Calculations on TbMgNi (space group Cmcm) with r2SCAN meta-GGA yield a terbium 5d occupation number per atom of 2.5, a band center ε_5d − EF of occupied Tb states of -2.04 eV, a nickel 3d occupation number per atom of 8.9 and a band center ε_3d − EF of occupied Ni states of -1.86 eV. Calculations on Cs(NH3)2NH2 (space group C2221) with r²SCAN+rVV10 yield a cesium 5p occupation number per atom of 6.0, an occupied Cs 5p band center relative to the valence band maximum of -7.95 eV, a nitrogen 2p occupation number per atom of 4.4, an occupied N 2p band center relative to the valence band maximum of -4.48 eV, a hydrogen 1s occupation number per atom of 0.5 and an occupied H 1s band center relative to the valence band maximum of -6.92 eV. With r2SCAN meta-GGA, we obtain for NiPd2Cu6 (space group C2/m) a nickel 3d occupation number per atom of 8.9, a band center ε_3d − EF of occupied Ni states of -1.52 eV, a palladium 4d occupation number per atom of 9.5, a band center ε_4d − EF of occupied Pd states of -3.15 eV, a copper 3d occupation number per atom of 9.8 and a band center ε_3d − EF of occupied Cu states of -2.72 eV. Calculations on Mg2NbRh5B2 (space group P4/mbm) with r2SCAN meta-GGA yield a niobium 4d occupation number per atom of 4.0, a band center ε_4d − EF of occupied Nb states of -3.42 eV, a rhodium 4d occupation number per atom of 8.3, a band center ε_4d − EF of occupied Rh states of -3.32 eV, a boron 2p occupation number per atom of 2.5 and a band center ε_2p − EF of occupied B states of -4.84 eV. Calculations on CaPt3AuB (space group P6/mmm) with r2SCAN meta-GGA yield a platinum 5d occupation number per atom of 9.0, a band center ε_5d − EF of occupied Pt states of -3.71 eV, a gold 5d occupation number per atom of 9.7, a band center ε_5d − EF of occupied Au states of -4.39 eV, a boron 2p occupation number per atom of 2.6 and a band center ε_2p − EF of occupied B states of -5.49 eV. Calculations on Ca2HfZrO6 (space group P2_1/c) with r2SCAN meta-GGA yield a hafnium 5d occupation number per atom of 1.7, an occupied Hf 5d band center relative to the valence band maximum of -2.63 eV, a zirconium 4d occupation number per atom of 1.8, an occupied Zr 4d band center relative to the valence band maximum of -2.63 eV, an oxygen 2p occupation number per atom of 5.1 and an occupied O 2p band center relative to the valence band maximum of -1.55 eV. Calculations on FeAuI4 (space group I-4) with r²SCAN+U+rVV10 yield an iron 3d occupation number per atom of 6.1, an occupied Fe 3d band center relative to the valence band maximum of -5.64 eV, a gold 5d occupation number per atom of 9.8, an occupied Au 5d band center relative to the valence band maximum of -2.60 eV, an iodine 5p occupation number per atom of 5.3 and an occupied I 5p band center relative to the valence band maximum of -2.15 eV. With r2SCAN meta-GGA, we obtain for Ag2Zn2Ga (space group P4/mbm) a silver 4d occupation number per atom of 9.8, a band center ε_4d − EF of occupied Ag states of -5.39 eV, a zinc 3d occupation number per atom of 10, a band center ε_3d − EF of occupied Zn states of -7.74 eV, a gallium 4s occupation number per atom of 1.5 and a band center ε_4s − EF of occupied Ga states of -5.52 eV.